DFT results

Calculations on La4Ni2Ag3 [P2/m, no. 10] with DFT-r2SCAN yield a mean Bader effective charge QB of La of 1.26 e, a mean Bader effective charge QB of Ni of -0.98 e and a mean Bader effective charge QB of Ag of -1.02 e.
Calculations on BaCa3Al8 [R3m, no. 160] with DFT-r2SCAN yield a mean Bader effective charge QB of Ba of 0.89 e, a mean Bader effective charge QB of Ca of 1.28 e and a mean Bader effective charge QB of Al of -0.59 e.
With r2SCAN+rVV10, we obtain for C12H15Cl2O4P [P2_1, no. 4] a mean Bader effective charge QB of C of 0.08 e, a mean Bader effective charge QB of H of 0.09 e, a mean Bader effective charge QB of P of 3.58 e, a mean Bader effective charge QB of O of -1.36 e and a mean Bader effective charge QB of Cl of -0.23 e.
Calculations on YHfRh2 [P4/mmm, no. 123] with DFT-r2SCAN yield a mean Bader effective charge QB of Y of 1.59 e, a mean Bader effective charge QB of Hf of 1.67 e and a mean Bader effective charge QB of Rh of -1.63 e.
With DFT-r2SCAN, we obtain for Ca6Mg2Rh [Fm-3m, no. 225] a mean Bader effective charge QB of Mg of -1.58 e and a mean Bader effective charge QB of Rh of -2.72 e.
With DFT-r2SCAN, we obtain for Dy2FeGa8 [P4/mmm, no. 123] a mean Bader effective charge QB of Dy of 1.35 e, a mean Bader effective charge QB of Fe of -0.23 e and a mean Bader effective charge QB of Ga of -0.31 e.
Calculations on Pu2RuAg [P4/mmm, no. 123] with DFT-r2SCAN yield a mean Bader effective charge QB of Pu of 0.98 e, a mean Bader effective charge QB of Ru of -1.27 e and a mean Bader effective charge QB of Ag of -0.70 e.
Calculations on Cr5Fe3 [Cmmm] with DFT-r2SCAN yield a mean Bader effective charge QB of Cr of 0.05 e and a mean Bader effective charge QB of Fe of -0.08 e.
Calculations on CaIr4B4 [P4_2/nmc, no. 137] with DFT-r2SCAN yield a mean Bader effective charge QB of Ca of 1.42 e, a mean Bader effective charge QB of Ir of -0.45 e and a mean Bader effective charge QB of B of 0.09 e.
Calculations on CsMgCl3 (cesium magnesium chloride) [P6_3/mmc, no. 194] with r2SCAN+rVV10 yield a mean Bader effective charge QB of Cs of 0.88 e, a mean Bader effective charge QB of Mg of 1.73 e and a mean Bader effective charge QB of Cl of -0.87 e.
With DFT-r2SCAN, we obtain for PdCu5Ga2 [Pbam, no. 55] a mean Bader effective charge QB of Pd of -0.56 e, a mean Bader effective charge QB of Cu of -0.03 e and a mean Bader effective charge QB of Ga of 0.35 e.
Calculations on BiIrCl6 [C2, no. 5] with r2SCAN+rVV10 yield a mean Bader effective charge QB of Bi of 1.74 e, a mean Bader effective charge QB of Ir of 1.04 e and a mean Bader effective charge QB of Cl of -0.46 e.
Calculations on Mg8Pd2Cu [C2/m, no. 12] with DFT-r2SCAN yield a mean Bader effective charge QB of Mg of 1.41 e, a mean Bader effective charge QB of Pd of -3.91 e and a mean Bader effective charge QB of Cu of -3.45 e.
Calculations on Ca3Pt8As [R3m, no. 160] with DFT-r2SCAN yield a mean Bader effective charge QB of Ca of 1.44 e, a mean Bader effective charge QB of Pt of -0.55 e and a mean Bader effective charge QB of As of 0.10 e.
Calculations on La6CuIn3 [Pnnm, no. 58] with DFT-r2SCAN yield a mean Bader effective charge QB of La of 1.07 e, a mean Bader effective charge QB of Cu of -1.58 e and a mean Bader effective charge QB of In of -1.61 e.
With r2SCAN+rVV10, we obtain for CuIn2Se4 [C2/m, no. 12] a mean Bader effective charge QB of Cu of 0.55 e, a mean Bader effective charge QB of In of 1.12 e and a mean Bader effective charge QB of Se of -0.70 e.